the aqueous conversion of [MoOCl2(OH)3]²⁻ (distorted octahedral, doublet) to [MoO2Cl2(OH)]²⁻ (trigonal bipyramidal, doublet) (balanced by liquid water) was studied in r²SCAN-D4/SMD//B3LYP-D4 with no outer waters (remark: not checked against measurements), where its Gibbs energy change under standard-state conditions at 25 °C equals -7.5 kJ mol⁻¹. Within RPBE//r²SCAN+rVV10, the etch step (*O)3Si(OH) + HF(g) + H2O(g) → (*O)2SiF(OH) + *OH + H2O(g) (HF breaking the Si-O back bond, with H2O as the proton's relay) on amorphous SiO2 with 2.1 OSiMe3 and 2.1 OH per nm² (at the Si that starts bonded to O at 1.60, O at 1.61, O at 1.62 and O at 1.65 Å, whose 1.61 Å bond breaks, 1.45 nm² cell) (remark: not checked against measurements; a better way to the gas may need less; one patch of a glass that a learned potential made; one site of one small amorphous model; the product is barely a minimum) is found to have an E_des of the gaseous product of 0.13 eV. A Ga atom (neighbours O at 1.83, 1.90, 2.00 and 2.00 Å; nearest metal Ga at 2.83 Å; 2.13 Å from the defect) at an O vacancy (charge +1; the missing O was bonded to 3 Ga; nearest metals Ga at 1.6 Å, Ga at 2.1 Å, Ga at 2.2 Å, Ga at 3.1 Å and Zn at 3.3 Å) in amorphous Ga-Zn oxide (Ga:Zn = 2:1) was studied in HSE06 on r²SCAN geometries (remark: a learned potential made the glass; this form is never the stable one in HSE06), where its s-orbital spin population in the atom's PAW sphere equals 0.015 electrons, its np↑ − np↓ within the atomic PAW sphere equals 0.037 electrons and its local d spin magnetization in the PAW sphere equals 0.014 electrons. Within PBEsol + harmonic transition-state theory on rescaled r²SCAN geometries and vibrations, bromine hopping between interstitial positions in NiSi (nickel monosilicide) (space group Pnma) (at rest Br takes a site of Si and pushes that atom out, in the fastest direction, along [010], under 1 bar each of HBr and H2, as if the solution stayed dilute and no compound formed) (remark: not checked against measurements; the small cell strains the interstitial, raising its energy; the small cell strains the saddle, raising its energy; one saddle of the network is mostly a move of host atoms, with an assumed prefactor; reaching this path from the most stable site may cost more) is found to have a log10 permeability in atoms/(m·s) at 100 °C of -87.9, a log10 permeability in atoms/(m·s) at 400 °C of -41.2 and a log10 permeability in atoms/(m·s) at 800 °C of -19.5. Within r²SCAN with semicore states, an O atom (bonded to 1 In, 1 Ga and 2 Zn at 1.88 to 2.18 Å) in amorphous mixed oxide of indium, gallium and zinc in the atomic proportions 1:3:6 (defect-free, quenched sample 5) (remark: such values missed their lab check; a learned potential made the glass) is found to have an oxygen-17 quadrupolar coupling C_Q of 2.29 MHz. Within non-spin-polarized r²SCAN+rVV10//rev-vdW-DF2 in VASP, the reaction Al(CH3)I* → Al(CH3)* + I* on η2-CuAl(001) (remark: the same calculation in rev-vdW-DF2 missed its lab check; these minima needn't be the lowest) is found to have a forward barrier height from the neighbouring reactant-side minimum to the transition state of 0.263 eV and a reverse reaction barrier, Eb,rev, from the minimum reached by downhill relaxation from the TS to the product side of -0.018 eV. a cluster of 2 Zn atoms on the bare TiC(100) surface (unreacted with the surface) was studied in RPBE (remark: the same calculation in r2SCAN+rVV10 missed its lab check), where its flat-lying to heaped or upright conversion energy equals 0.18 eV. Within rev-vdW-DF2, SiH3N(CH3)2 adsorbed on Si-terminated CoSi2(111) precovered with 2.7 Me-amd per nm² (1.49 nm² cell, Me-amd: N,N'-dimethylacetamidinate) (remark: this method missed its lab check on clean surfaces; an adsorbed state may be short-lived; the layer has a lower arrangement that the search missed; the clean surface's cell may differ in width; it binds differently on the clean surface) is found to have a shift in adsorption energy vs. the clean surface (positive if weaker) of 0.59 eV.